Simulation summary

| formula | case | theory | electric dipole moment μ(r = 0.8 Å) [D] | electric dipole moment μ(r = 0.9 Å) [D] | electric dipole moment μ(r = 1 Å) [D] | electric dipole moment μ(r = 1.1 Å) [D] | electric dipole moment μ(r = 1.2 Å) [D] | electric dipole moment μ(r = 1.3 Å) [D] |
|---|---|---|---|---|---|---|---|---|
| isolated neutral Kr–Au diatomic system | lowest electronic state found, positive if the Au end is positive | scalar-relativistic r²SCAN | -2.43 | -1.97 | -1.92 | -1.89 | -1.89 | -1.97 |